First-principles data

Task: estimate the r²SCAN+rVV10//rev-vdW-DF2 result for the reaction Al(iPr-amd)(CH3)2* → Al(CH3)2* + iPr-amd* on Co(0001) (iPr-amd: N,N'-diisopropylacetamidinate) (remark: the same calculation in rev-vdW-DF2 missed its lab check; its magnetic state may differ from rev-vdW-DF2's; the barrier may be far too high, as the path may not begin at the reactant's lowest pose; only an estimate, as no saddle converged).
Answer: barrier height from the adsorbed reactant to the transition state 1.18 eV and transition-state energy relative to the gas-phase reactant -0.13 eV

Task: estimate the r²SCAN on r²SCAN+rVV10 geometries result for a C atom (in C2H7NSi; bonded to 3 H and N; one of 2 alike) of the adsorbed product of the step O-H* + O-SiH(NMe2)2* → (O)2SiH(NMe2)* + HNMe2 (earlier: SiH(NMe2)3 binds at O-H and loses NMe2 as HNMe2) on hydroxylated α-Al2O3(0001), with 15.3 bridging OH per nm² (coverage 0.73 per nm²) (remark: the product may have lower forms).
Answer: ground-state partial charge on C from Bader analysis 0.39 e, Bader atomic charge q(C) in the core-hole final state, hole charge counted -0.74 e, Bader electrons gained by the adsorbate upon core-hole creation (overestimates the charge transfer) 0.12 and initial-state C 1s CLS range over like atoms (max − min) 0.25 eV

Q: What does DFT-PBEsol give for a single B adatom on Al(110) (remark: not checked against measurements)?
A: The energy change on adsorbing an isolated atom on the surface (negative if bound) is -5.938 eV.

Q: What does HSE06 ΔSCF on r²SCAN+rVV10 geometries give for an N atom (in C8H26N4Zr; bonded to 2 C and Zr; one of 2 alike) of reacted Zr(NMe2)4 (turned into C8H26N4Zr (with H2 from the slab, on O)) on hydroxylated monoclinic HfO2(-111), with 2.3 terminal OH, 2.3 bridging OH and 2.3 H2O per nm² (coverage 0.76 per nm²) (remark: not checked against measurements; other products may be lower)?
A: The N 1s BE shift vs. N bonded to 2 C and Zr in TDMAZ vapor is 0.66 eV.

Task: estimate the DFT (r2SCAN) result for C replacing O paired with W replacing Hf in ordered Hf0.5Zr0.5O2 (Pc) (ferroelectric orthorhombic phase with alternating (001) planes of Hf and Zr, q = -2, at the O site neighboring 2 Hf at 2.13–2.25 Å and 2 Zr at 2.13–2.26 Å).
Answer: Bader effective charge of an individual Zr atom at a distance of 2.8 Å from the defect center 2.58 e, Bader effective charge of an individual O atom at a distance of 3.0 Å from the defect center -1.30 e, average net Bader charge of 2 oxygen atoms at a distance of 3.2 Å from the defect centre -1.33 e, Bader effective charge of an individual O atom at a distance of 3.4 Å from the defect center -1.34 e, Bader effective charge of an individual Zr atom at a distance of 3.5 Å from the defect center 2.54 e and Bader effective charge of an individual O atom at a distance of 3.6 Å from the defect center -1.33 e

Task: estimate the HSE06 (partly with r²SCAN force constants) + T-matrix and Boltzmann transport result for Rh at a substitutional site in diamond cubic silicon (Fd-3m) (charge-neutral paramagnetic centers with 1 unpaired electron, N_def = 1×10^20 cm^-3) (remark: the same calculation in r2SCAN missed its lab check; leaves out scattering by the defect's spin or reorientation; rough, as its electronic state depends on the k-points).
Answer: average defect scattering rate of 1 THz phonons from the force-constant difference alone 11 ns⁻¹, average defect scattering rate of 1.5 THz phonons from the force-constant difference alone 560 ns⁻¹, average defect scattering rate of 2 THz phonons from the force-constant difference alone 250 ns⁻¹, average defect scattering rate of 3 THz phonons from the force-constant difference alone 53 ns⁻¹, average defect scattering rate of 4 THz phonons from the force-constant difference alone 110 ns⁻¹ and average defect scattering rate of 6 THz phonons from the force-constant difference alone 100 ns⁻¹

Task: estimate the r²SCAN on HSE06 geometries result for Hf replacing Al paired with Hf replacing Al in wurtzite aluminum nitride (P63mc) (charge +1, spin 1/2, about Cs symmetry, nucleus: N with 2 Al at 1.85 to 1.87 Å and 2 Hf at 2.05 Å, 2.05 Å from the atom with the most spin) (remark: in a test radical the isotropic part was over 25% off the all-electron value).
Answer: isotropic hyperfine parameter A_iso of ¹⁴N 3.43 MHz and nitrogen-14 anisotropic hyperfine parameter (A∥ − a)/2 2.56 MHz

Q: What does rev-vdW-DF2 give for the reaction SiCl2F* → SiClF* + Cl* on Si-terminated ZrSi2(021) (axes c < a < b) (remark: the saddle has no imaginary mode on a rigid slab; the barrier may be too low, as DFT didn't follow the whole path)?
A: The Si-Cl bond length in the transition state (breaking bond) is 2.90 angstrom, the net QTAIM charge on the adsorbate in the transition state is -0.82 e and the zero-point energy correction to the forward activation energy is -0.03 eV.

Q: What does rev-vdW-DF2 give for a BP–MoSSe bilayer in AbA Ba stacking, with BP on the Se face of MoSSe (S-Mo-Se from the bottom) (site order bottom to top, uppercase = anion, coherently strained layers) (remark: not checked against measurements)?
A: The theoretical band gap is 0.96 eV.

Task: estimate the PBEsol on rescaled r²SCAN geometries result for a free-standing (110) slab, 1.16 nm thick, of ditantalum silicide (I4/mcm) (11-atomic-layer slab, Ta-terminated on both sides, unrelaxed spacing of 0.75 Å to the subsurface Si layer) (remark: not checked against measurements).
Answer: excess energy with respect to bulk at 0 K with diamond-cubic silicon as the reference for surplus atoms 0.366 eV per atom and excess energy per unit nominal surface area at 0 K with diamond-structure silicon as the reference for surplus atoms 2.15 J m⁻²

Task: estimate the r²SCAN+rVV10 result for gadolinium-doped tetragonal Hf0.5Zr0.5O2 (space group P42/nmc) with Gd on 12.5% of its cation sites and compensating vacancies on 3.12% of its O sites (in-plane lattice fixed to the polar phase's (001) plane at +2% biaxial strain, most stable orientation of this phase, one Hf14Zr14Gd4O62 special quasirandom structure) (remark: the tetragonal cell is distorted, and is tetragonal only on average).
Answer: mean atomic charge of Zr from Bader analysis 2.69 e

Q: What does r²SCAN + transition-state theory with a kT/h prefactor give for Si dangling bond back-bonded to two Si and one O near the HfO2/Si(001) interface (0.4 Å into the Si from interface 1, the upper (001) face of Si against HfO2, total charge 0, reaction: Si-H → H in one of that atom's back bonds) (remark: one path at one site in one model; the same calculation in HSE06 missed its lab check)?
A: The log10 of the forward rate constant (s⁻¹) from the ZPE-corrected barrier at 125 °C is -9.4 and the log10 of the forward rate constant (s⁻¹) from the ZPE-corrected barrier at 400 °C is -0.1.

Task: estimate the DFT (r2SCAN) result for interstitial titanium atom at a 30° Shockley partial dislocation in germanium (Fd-3m) (Burgers vector 1/6⟨112⟩, line along ⟨110⟩, glide plane (111), core structure: glide set, with its core atoms paired along the line, one defect per 16.1 Å of line) (remark: this method missed its lab check in Si).
Answer: defect–dislocation binding energy at EF = EV + 0.09 eV, positive for attraction 0.33 eV and defect–dislocation binding energy at EF = EV + 0.23 eV, positive for attraction 0.33 eV

Q: What does DFT (r2SCAN) give for copper dialuminide (001) (I4/mcm) (C16 structure, 16.8 Å slab, relaxed in the 1×1 cell, cut between atomic planes 1.20 Å apart, with Cu outermost on one side and Al on the other, on the side cut with Al outermost, for the Cu atom 0.94 Å below the outermost atom)?
A: The outward displacement from the ideal bulk position is 0.03 angstrom, the lateral shift from the ideal bulk position, minimum of 2 distinct values is 0.00 angstrom, the Δr∥ from the bulk site, the larger of its 2 distinct values is 0.01 angstrom, the Bader atomic charge (minimum of 2 unique values) is -2.55 e, the Bader charge (higher of 2 distinct values) is -2.49 e and the nearest Cu–Al separation is 2.451 angstrom.

Q: What does rev-vdW-DF2 give for an ordered monolayer of the sulfonic acid C4H10O3S (R-SO3H → RSO3* + H*, R = butyl, H* on a surface anion) on unpassivated (10-10) face of wurtzite ZnO (areal density 2.98 nm⁻², 1-molecule supercell) (remark: this kind of calculation missed its lab check; such changes were mostly too negative)?
A: The work function shift relative to the uncoated surface, from the vacuum potential step in the absence of band bending is 0.27 eV.

Task: estimate the DFT (r2SCAN) result for an additional N atom in a-Ru72B28 (single cell, most stable site, neighbours Ru 1.95, 1.99, 1.99, 2.02, 2.15 Å) (remark: a most stable site has a host atom moved to another place, and a lower one may have been missed; a learned potential made the glass).
Answer: Bader charge on N -1.00 e, N partial volume (approx.) 6.8 Å³ and largest displacement of any host atom (here B) 2.41 angstrom

Q: What does DFT-PBEsol give for bismuth diffusion along the Σ5 (310)[001] symmetric tilt grain boundary in fcc rhodium (remark: the same calculation in r2SCAN missed its lab check)?
A: The sum of migration energy along [001] and any defect formation energy is 2.38 eV and the sum of migration energy along [1-30] and any defect formation energy is 2.51 eV.

Task: estimate the r²SCAN+rVV10 result for (0001)-oriented wurtzite Al0.67Sc0.33N between short-circuited titanium-terminated TiN(111) electrodes (8 cation planes thick, ordered alloy with zigzag chains of the rarer cation, rock-salt TiN strained to fit the film, single domain, with 1/3 O added for each outermost cation at its top interface, polarized away from the top interface) (remark: the same calculation in HSE06 missed its lab check; the electrode is strained by up to 5.6%; an interface reacted; sensitive to spin; carriers spilled into the film in r2SCAN+rVV10, so barriers and fields reflect a pinned band edge, not the interface).
Answer: Φn (P pointing away from the interface) -0.22 eV, electron Schottky barrier height with polarization pointing toward the interface 1.80 eV, p-type SBH (polarization away from the interface) 3.66 eV and φBp at the interface where P points from the film into the electrode 1.64 eV

Q: What does HISS give for Sc replacing Si paired with a C self-interstitial in 4H-silicon carbide (k configuration on the Si sublattice, M(q = -1) = 0 μ_B, M(q = -2) = 1 μ_B) (remark: such values missed their lab check)?
A: The classical (Franck-Condon) emission energy for radiative electron capture at charge -1 is 0.11 eV, the vertical photoionization energy for electron emission from charge state -2 is 1.16 eV, the Eem^vert (h⁺ capture, initial q = -2) is 2.52 eV and the optical ionization energy (vertical) for hole detrapping from charge -1 is 3.58 eV.

Q: What does transition-state theory with Eckart tunneling on r²SCAN-D4//ωB97X-D3(BJ) give for the gas-phase ligand exchange PtH2(MeCp)(CH3) + AlH3 → PtH3(MeCp) + AlH2(CH3) (remark: not checked against measurements; part of the path wasn't followed, so the barrier may be higher)?
A: The decadic logarithm of the reaction rate constant in cm³ per molecule per second at 100 °C in the high-pressure limit is -15.6, the decadic logarithm of the reaction rate constant in cm³ per molecule per second at 200 °C in the high-pressure limit is -15.2, the decadic logarithm of the reaction rate constant in cm³ per molecule per second at 300 °C in the high-pressure limit is -14.9 and the decadic logarithm of the reaction rate constant in cm³ per molecule per second at 400 °C in the high-pressure limit is -14.6.

Q: What does DFT-PBEsol give for the band of the torsion of OH bonded to Si (one mode per cell) at the reacting site before the step O-HfCl3* + H2Se → O-HfCl2(SeH)* + HCl (earlier: HfCl4 binds at O-H and loses Cl as HCl) on α-cristobalite SiO2(101) with a single-silanol density of 4.9 nm⁻² (1.6 nm² supercell) (remark: not checked against measurements; rough, from few k-points)?
A: The total in-plane IR intensity per cell (both components added) is 110 km/mol.

Q: What does harmonic transition-state theory on r²SCAN+rVV10//rev-vdW-DF2 give for the reaction Ru(PhEt)(chd)* → Ru(cyclo[C(CHCH3)CHCHCHCHCH])(chd)* + H* on Ru(10-11) (PhEt: ethylbenzene, chd: 1,3-cyclohexadiene) (remark: the same calculation in rev-vdW-DF2 missed its lab check on barriers; an adsorbed state has a lower form, perhaps behind a barrier)?
A: The log₁₀ of the forward rate constant kf (s⁻¹) at 200 °C is 11.1, the log₁₀ of the forward rate constant kf (s⁻¹) at 300 °C is 11.5 and the log₁₀ of the forward rate constant kf (s⁻¹) at 400 °C is 11.7.

Q: What does hybrid DFT (HSE06) give for Pd replacing Zr in m-zirconium oxide (total magnetic moment 1 μB for q = -3 and 0 μB for q = -4) (remark: it has rearranged away from the named sites; a lower electronic state was found; the carrier changes its orbital on the way; one vibration describes it poorly; the host also self-traps holes; such barriers missed their lab check, and real ones can be far lower)?
A: The Marcus barrier height for hole trapping at the defect with charge -4 is 1.11 eV.

Q: What does LAK on r²SCAN geometries give for an O atom (bonded to 3 In and 1 Zn at 2.02 to 2.26 Å) in amorphous In-Zn oxide (In:Zn = 1:2) (defect-free, quenched sample 3) (remark: such values missed their lab check; a learned potential made the glass)?
A: The ¹⁷O QCC (C_Q) is -2.59 MHz.